{"formula": "HfZrO4", "sg": "Cmmm", "xc": "GW (G0W0 from PBE)", "calculated band gap [eV]": 5.2}
{"formula": "CaCdMn2Bi4", "sg": "Pmm2, no. 25", "xc": "MACE-MPA-0 (machine-learned potential)", "softest optical mode frequency at q = 0 (negative if unstable) [cm^-1]": -30.49}